Simulation summary

formula; symmetry; case; theory; remark; energy of substitution [eV]
BaCaMg; I4mm; Ag substituting for Mg, 1 in 9; r2SCAN+SOC; doubtful: it includes the strain energy of another functional's geometry; -0.3
pyrite-type PdN2; -; vanadium substituting for Pd, 1 out of 16; MS0; doubtful: it includes the strain energy of another functional's geometry; -2.1
Sr2Pd4PSb3; P-4m2; As substituting for P, 1 in 4; PBEsol; -; -0.2
Sc3GaAl2N6; P3m1; P substituting for N (site 6 of 6), 1 in 18; MACE-MPA-0 (machine-learned potential); -; 1.3
monoclinic Ti5Mo3C2N2; C2, no. 5; P substituting for C (next to 3 Mo and 3 Ti), 1 out of 6; HSE06; -; 1.8
monoclinic MgSc2TaN4; P2/m, no. 10; Mo substituting for Ta, 1 out of 4; PET-MAD-S 1.6 (machine-learned potential); -; 2.1
cubic HfRuRhIn; F-43m, no. 216; Al substituting for In, 1 out of 8; HSE06; -; -1.1
trigonal SrLa3Al8; P3m1, no. 156; Zn substituting for Al (site 1 of 4), 1 out of 24; r2SCAN; -; 0.3